Simulation summary

Q: What does DFT-LDA give for trigonal Al1 In1 N3 Sc1 (P3m1) (-3% uniaxial strain parallel to [1-100])?
A: The mean ε_trans is 0.762 %.